Simulation summary

DFT-LDA predicts that rock-salt MgO ((111) film at 0% biaxial strain, space group Fm-3m, pseudocubic axes a ≤ b ≤ c) (remark: the same calculation in r2SCAN+rVV10 missed its lab check; r2SCAN+rVV10 missed a lab check of how strain shifts anatase's soft mode) has a soft-mode fraction of the ionic dielectric constant along a of 1, a fraction of the b-axis ionic permittivity due to the soft mode of 1 and a soft-mode fraction of the ionic dielectric tensor component ε$_{ion}$,cc of 1.
r²SCAN gives Ge on Y's site next to N on O's site in cubic Y2O3 (Ia-3) (charge +1, C1 symmetry) a nitrogen–germanium bond distance in the defect center of 1.865 Å and a total spin magnetic moment of 1 μ_B.
ωB97M-V/C-PCM//B3LYP-D4 predicts that the splitting of the Si–Si bond of the SiGe model cluster Si(OH)$_{3}$-Si(SiH$_{3}$)$_{2}$GeH$_{3}$ in water with HF$_{2}$⁻ as the etching species (3 further explicit waters, etchant at 1 mol/L, associative path) (remark: this method missed its lab check; the change with temperature is unreliable) has a decadic logarithm of the Eyring–Polanyi rate per bond in s⁻¹ at 80 °C with etchant at 1 mol dm⁻³ of 5.6.
rev-vdW-DF2 gives the band of the O-H stretch of OH bonded to three La (the lower in wavenumber of 2 such; one mode per cell) at the reacting site before the step O-H* + MoO2Cl2 → O-MoO2Cl* + HCl on hydroxylated (0001) surface of hexagonal La$_{2}$O$_{3}$ with 10.0 OH groups per square nanometer (1.2 nm² cell) (remark: not checked against measurements; one of several forms of this termination) an IR intensity per cell with the field normal to the surface of 5.0 km/mol.
r2SCAN+rVV10 gives the reaction O-B(OMe)2* + H2O → O-B(OH)(OMe)* + MeOH (co-reactant's ligand exchange; following O-H* + B(OMe)3 → O-B(OMe)2* + MeOH; the grafted B is bonded to one O of the surface) on α-cristobalite SiO2(101) with 4.9 single silanols per nm² (1.63 nm² cell) a length of the newly formed B–O bond in the product of 1.38 Å and a length of the newly formed H–O bond in the product of 0.97 Å.
LAK on r2SCAN geometries predicts that an O atom (bonded to 3 Ga; 3.83 Å from the defect) at interstitial H (charge +1; as a hydroxyl; nearest metals Ga at 2.4 Å, Zn at 2.6 Å, Ga at 2.6 Å, Zn at 3.1 Å and Ga at 3.1 Å) in amorphous oxide of Ga and Zn in the atomic ratio 5:1 (remark: such values missed their lab check; a learned potential made the glass; includes a lasting rearrangement of the glass) has a ¹⁷O quadrupole coupling constant (C_Q) of 5.58 MHz.
RPBE//r2SCAN+rVV10 predicts that the reaction Hf(OH)* + Cl* + H2O(g) → Hf(OH)2* + HCl(g) at a top Hf atom (originally bonded to 4 O and 3 Cl) on surface-chlorinated monoclinic HfO$_{2}$($\bar{1}$11) (Cl coverage: 9.2 atoms/nm²) (1.31 nm² cell) (remark: not checked against measurements; a state may be metastable; includes the strain of a crowded layer; may include a rearrangement of the surface) has a reaction energy ΔE for taking up the ligand of -0.71 eV.
GGA-PBEsol gives the band of the N-H stretch of NH bonded to two Si (2 modes per cell) at the reacting site before the step N-H* + Hf(NMe2)4 → N-Hf(NMe2)3* + HNMe2 on β-Si$_{3}$N$_{4}$(10$\bar{1}$0) covered with NH$_{2}$ (4.5 nm⁻²) and NH (4.5 nm⁻²) (1.3 nm² cell) (remark: such values missed their lab check in r2SCAN+rVV10) an intensity-weighted band centre (harmonic) of 3394 cm^-1.
r2SCAN on HSE06 geometries gives the silicon-zinc pair (Si$_{\mathrm{Ga}}$–Zn$_{\mathrm{Ga}}$) in beta-Ga$_{2}$O$_{3}$ (C2/m, #12) (charge +1, spin 1/2, on the Ga site with 4 O at a mean 1.84 Å and the Ga site with 4 O at a mean 1.84 Å, about C1 symmetry, nucleus: Zn with 4 O at 1.88 to 2.02 Å, part of the defect, 2.02 Å from the atom with the most spin) (remark: the isotropic part lacks core polarization) a ⁶⁷Zn Fermi contact parameter a of -13.4 MHz and a ⁶⁷Zn anisotropic hyperfine constant b (A∥ = a + 2b) of -1.90 MHz.
r2SCAN+rVV10 gives O2 adsorbed on bare IrO2(110) (coverage 0.83 per nm², intact) (remark: this method missed its lab check; the program warned about an electronic state; the thin slab distorts) an adsorption energy (negative if bound) of -1.99 eV.
rev-vdW-DF2 gives the band of the symmetric C-H stretch of CH3 bonded to C (3 modes per cell) at the reacting site after the step Si-H* + Hf(NEtMe)4 → Si-Hf(NEtMe)3* + HNEtMe on dimerized 2×1 (100) surface of Si$_{0.5}$Ge$_{0.5}$ with one hydrogen atom chemisorbed on each dimer atom (1.2 nm² cell) (remark: one random arrangement of the alloy; the product may have lower forms) a mean length of the bonds involved in the stretch of 1.102 Å.
RPBE + defect scattering theory predicts that F at a vacancy of Cu near Cu on Al's site in Al1 Cu1 (C2/m, #12) (replacing one 4i Al atom whose nearest neighbor is Cu at 2.43 Å, cell with β = 125°) (remark: not checked against measurements; less reliable, as a host atom has left its site) has an average residual resistivity per at.% over crystal directions, dilute limit of 18.7 μΩ cm per at.%.
HSE predicts that the hafnium-vacancy pair (Hf$_{\mathrm{Ge}}$–V$_{\mathrm{Ge}}$) in quartz-type GeO$_{2}$ (charge -1, spin 1/2, about C1 symmetry, nucleus: Ge with 4 O at 1.73 to 1.85 Å, 2.73 Å from the atom with the most spin) has a ⁷³Ge quadrupolar coupling constant of -30.6 MHz, a nuclear quadrupole coupling asymmetry η of 0.37, a Voronoi spin population of the atom of -0.002 electrons, a site-projected net spin of s character (PAW sphere) of -0.003 electrons, a l = 1 component of the spin population in the atom's PAW sphere of -0.004 electrons and a N$_{d}$↑ − N$_{d}$↓ in the atom's PAW sphere of 0.002 electrons.
HSE06+D3(BJ)//r2SCAN+rVV10 predicts that a Zn adatom on bare GaAs(110) (remark: the same calculation in r2SCAN+rVV10 missed its lab check on metal adatoms) has an energy change on adsorbing an isolated atom on the surface (negative if bound) of -0.983 eV.
r2SCAN+rVV10 on rev-vdW-DF2 geometries predicts that an ordered monolayer of the carboxylic acid C12H22O2 (R-COOH → RCOO* + H*, R = undec-10-enyl, H* on a surface anion) on bare monoclinic WO3(001) (remark: this kind of calculation missed its lab check; at one density or more, protons moved, so the layer isn't quite the equation's product) has a packing density with the lower energy per molecule (1.84 vs. 3.69) of 3.69 molecules/nm².
LAK on r2SCAN geometries predicts that a Zn atom (bonded to 3 O and 1 H; to 4 O without the defect; 1.80 Å from the defect) at interstitial H (charge -1; as H on metal; nearest metals Ga at 1.6 Å, Zn at 1.8 Å, Ga at 2.8 Å, Ga at 2.9 Å and Ga at 3.0 Å) in amorphous In-Ga-Zn-O (In:Ga:Zn = 1:4:1) (remark: such values missed their lab check; a learned potential made the glass; usually not the lowest form at this charge) has a zinc-67 quadrupolar coupling C_Q of 23.6 MHz.